According to GGA-PBE, K3RbCd4Cl12 [Im-3m, cubic] (remark: doubtful: the cell and its end members may not have kept one structure) has an alloy formation enthalpy from the Pm-3m parent compounds RbCdCl3 and KCdCl3 of 0.001 meV/atom.